First-principles data

Formula & Symmetry & Case & Method & Result & measured \\
\hline
BaHgHf7O16 & R3 & - & r²SCAN0 & ΔE_f -3.50 eV per atom & - \\
HgTeO3 & P-1 & - & r²SCANh & ΔE_f -0.80 eV per atom & HgTeO3 (phase not stated): formation enthalpy = -441.62 kJ/mol \\
Ag3SrAs2 & C2/m & - & r2SCAN & K_0 66 GPa & - \\
CaSeO4 & I41/a & - & r2SCAN & CB to CB+1 separation ΔE at the CBM k-point 1.71 eV; minimum VB1–VB2 splitting over states near the VBM 0.00 eV; lowest hole effective mass in any crystal direction 7.22 m₀; m_h* along the heaviest direction 8.41 m₀; magnitude of the exchange splitting of the valence band edge 0.00 eV; splitting between the top two valence bands at the VBM 0.21 eV & - \\
In2SbP & I-42d & temperature: 300, bands: hse06, carriers: electrons, doping: 19 & r²SCAN's bands fitted to HSE06's (with spin-orbit coupling) & bandgap of the input band structure (HSE06 with SOC) 0.60 eV & - \\
spinel Rh2MgO4 & - & - & r²SCAN+rVV10 & Wulff shape elongation 1; flatness of the equilibrium crystal shape 1; surface area fraction of the dominant form on the equilibrium crystal shape 45 %; mean specific surface energy of the Wulff polyhedron 2.042 J m⁻²; formation energy of a 5-nanometer particle -1.346 eV per atom & - \\
Ba4O3(OH)2 & P-3m1 & - & HSE06 & computed direct gap E_g^dir 3.86 eV & - \\
CrMg6LiO8 & P4/mmm & - & HSE06 & computed energy band gap 3.28 eV & - \\